DFT results

According to GGA-PBEsol, LiScIrP (F-43m) has a ν (Hill average) of 0.330, a polycrystalline longitudinal sound velocity of 5.138 km/s, a shear sound speed (polycrystalline) of 2.587 km/s and an elastic Debye temperature θD of 361.1 K.
At the GGA-PBEsol level, sodium hydride (NaH) (Fm-3m) shows a ν (Hill average) of 0.171, a polycrystalline longitudinal sound velocity of 5.948 km/s, a shear sound speed (polycrystalline) of 3.748 km/s and an elastic Debye temperature θD of 512.2 K.
According to r²SCAN, cubic magnesium germanide has a ν (Hill average) of 0.158, a polycrystalline longitudinal sound velocity of 6.273 km/s, a shear sound speed (polycrystalline) of 3.997 km/s and an elastic Debye temperature θD of 471.2 K. Measurements on Mg2Ge (Fm-3m) find a Debye temperature of 363 K.
According to r²SCAN, RhPSe (P213) has a ν (Hill average) of 0.230, a polycrystalline longitudinal sound velocity of 6.457 km/s, a shear sound speed (polycrystalline) of 3.822 km/s and an elastic Debye temperature θD of 495.4 K.